Task: estimate the PET-OMat-S (machine-learned potential) result for NiCu4Al2 (R3m, #160).
Answer: C44 46.53 GPa, Poisson's ratio (Voigt–Reuss–Hill average) 0.344, isotropic aggregate V_P 5.184 km/s, S-wave velocity of the polycrystalline material 2.529 km/s and θ_D from the mean sound velocity 363.7 K

Q: What does r2SCAN+rVV10 give for PbMgS2 (P-6m2, #187)?
A: The average volume per atom is 29.6 Å3/atom.